DFT results

Within r²SCAN, Y2Ag7O2Br7Cl2 (I4/mmm) is found to have a volume of 22.4 Å³/atom.

Within r2SCAN+U, O4PtV (C2/m, #12) is found to have a shear modulus of 34 GPa and a Young's modulus of 91 GPa.

Within r²SCAN, PRuTa (F-43m, #216) is found to have an electron mass in the lightest direction of 0.31 mₑ, an electron mass in the heaviest direction of 0.31 mₑ, an electrons' distance to the next band at their edge of 1.61 eV, an electrons' least distance to the next band, among the states near their edge of 1.49 eV, a distance from the electrons' edge to the other spin's of 0.00 eV and a hole mass in the lightest direction of 0.65 mₑ.

BaO4SrZn2 (Amm2, #38) was studied in r²SCAN, where its electronic permittivity equals 4.01, its lowest optical vibration at Γ equals 37 cm⁻¹, its highest vibration at Γ, with the longitudinal shift equals 669 cm⁻¹ and its mean frequency of the polar vibrations equals 45 cm⁻¹.

Within r²SCAN, the (101) surface of ScGeO (P4/nmm) is found to have a surface energy of 0.87 J/m2.

Within AMSET without the carriers' screening of phonons (r2SCAN's bands fitted to HSE06's, with spin-orbit coupling), AuCdCuSiTe4 (Pc, #7) is found to have a share of polar phonons in the pure crystal's scattering of electrons at 300 K of 95 %, a ratio of the best axis's peak power factor with electrons at 300 K by AMSET to the worst axis's at that doping of 1.2, a peak power factor with electrons at 300 K by AMSET along the best axis of 6.1 μW/(cm K²), a conductivity with 10¹⁹ electrons per cm³ at 300 K by AMSET of 664 S/cm and a mobility with 10¹⁹ electrons per cm³ at 300 K by AMSET of 414 cm²/(V s).

Within HSE06, PtSe (P42/mmc, #131) is found to have a calculated band gap of 0.93 eV.

AlBaGe (P63/mmc, #194) (spin-orbit: if heavy) was studied in linear response in r2SCAN, where its electron-phonon coupling λ equals 1.35.